gaseous Sc(NH2), name: amidoscandium
functional: r2SCAN-D4//ωB97X-D3(BJ)
singlet–triplet electronic energy gap (E_T − E_S): 0.12 eV

bare (010) face of beta-Ga2O3, O atom (in C5H7O2; bonded to C, and to Ga of the surface; one of 2 alike) of reacted acetylacetone (enol) (split into C5H7O2 (on Ga) and H (on O)), θ = 0.73 nm⁻²
functional: r2SCAN+rVV10
remark: the surface is metastable, as it has a lower form; other products may be lower
bond distance R(O–C): 1.28 Å
adsorbate–surface O–Ga bond length: 1.91 Å
vertical distance above the highest heavy atom of the adsorbate-free surface: 1.8 Å

β-phase Si3N4(0001) with surface group densities of 6.0 nm⁻² (NH2) and 6.0 nm⁻² (NH), reaction N-H* + MoF6 → N-MoF5* + HF (first ligand exchange), cell cross-section 1.50 nm² parallel to the surface
functional: HSE06-D3(BJ)//r2SCAN+rVV10 with a ωB97M-V cluster correction
remark: r2SCAN+rVV10 missed its lab check on barriers; a lower path may exist; other bonds change too
ΔE‡_rev (adsorbed products): 1.31 eV

diamond cubic elemental silicon (Fd-3m, no. 227), substitutional sulfur atom adjacent to a substitutional carbon atom (S_Si–C_Si), charge +1, spin 1/2, about C3v symmetry, nucleus: C with 3 Si at 1.91 Å, part of the defect and with the most spin
functional: r2SCAN on HSE06 geometries
remark: sensitive to the k-mesh
N↑ − N↓ in the atom's Voronoi cell: 0.544 electrons

m-phase HfO2 (P21/c) containing yttrium at 6.25% and tantalum at 6.25% of all cations, epitaxially strained to the (001) plane of the polar phase at +2% biaxial strain, in its own lowest-energy orientation, single Hf28Y2Ta2O64 SQS
functional: r2SCAN meta-GGA
remark: not checked against measurements
min(a_pc, b_pc, c_pc): 5.137 Å
b_pc (a_pc ≤ b_pc ≤ c_pc): 5.143 Å
pseudocubic long-axis length: 5.360 Å

the aqueous equilibrium [Mn(H2O)6]²⁺ + C3H3N2⁻ ⇌ [Mn(C3H4N2)(OH)(H2O)4]⁺ + H2O, ligand, in any protonation state: imidazole
functional: r2SCAN-D4/SMD//B3LYP-D4 with no outer waters
remark: the same calculation in ωB97M-V/SMD missed its lab check; the method's mean absolute error on like measurements is 8.8 log units
log10 of the stability constant at 25 °C: 9.4

the reaction CF2C(O)O* → CFC(O)O* + F* on Cu(111)
functional: rev-vdW-DF2
C–F distance in the transition state, breaking bond: 2.15 Å
rigid-slab imaginary frequency at the first-order saddle point, given as a positive number: 194 cm-1
net Bader charge of the adsorbate at the transition state: -1.29 e
ΔZPE‡ (forward): -0.06 eV

the reaction CH2CCH* → CH2C* + CH* on Ni/Si-terminated NiSi(010) (axes b < a < c)
functional: rev-vdW-DF2
remark: this method missed its lab check
transition-state energy relative to the adsorbed reactant: 1.70 eV

B at the bcc Mo Σ19(116)[1-10] STGB, interstitial impurity, 1.63 impurity atoms per nm²
functional: LAK + Landauer transport
remark: the same calculation in r2SCAN missed its lab check on pure metals' clean boundaries; may not be converged
segregation-induced change in GB specific resistance: -0.065 fΩ m²
area-specific resistance: 0.831 fΩ m²
R̄: 49.7 %
Landauer G/A: 0.5984 ×10¹⁵ S/m²

amorphous Ga-Zn-O with Ga:Zn = 5:1, O atom (neighbours Ga at 1.85 Å (which has 4 O), Zn at 1.88 Å (4 O), Zn at 1.91 Å (5 O); 5.19 Å from the defect) at an O vacancy holding one H (charge 0; as H on metal; the missing O was bonded to 3 Ga; nearest metals Ga at 1.8 Å, Ga at 1.9 Å, Ga at 2.3 Å, Ga at 2.9 Å and Ga at 3.3 Å)
functional: LAK on r2SCAN geometries
remark: a learned potential made the glass; this form is never the stable one in HSE06
N_s↑ − N_s↓ in the atom's PAW sphere: 0.009 electrons
on-site p spin magnetisation within the PAW radius: 0.077 electrons

pristine Rh(111), Si atom (in SiH; bonded to H, and to 3 Rh of the surface; one of 2 alike) of reacted Si2H6 (split into H2Si2 (on Rh) and 4 × H (on Rh)), θ = 1.01 nm⁻²
functional: r2SCAN ΔSCF on r2SCAN+rVV10 geometries
remark: its lab check passed, but had no case like this; other products may be lower
BE(Si 2p3/2) relative to the Fermi edge with single-line experimental calibration: 99.24 eV

Σ19 (532)[-111] symmetric tilt grain boundary in diamond-cubic Ge
functional: r2SCAN meta-GGA
remark: not checked against measurements; a lower structure may exist; may depend on the cell's size
separation energy per unit area with respect to the crystal's relaxed free surfaces: 1.64 J/m²